Task: estimate the PET-OMat-S (machine-learned potential) result for TaNbB4 [#71].
Answer: E − E(P6/mmm ordering) 0.821 meV/atom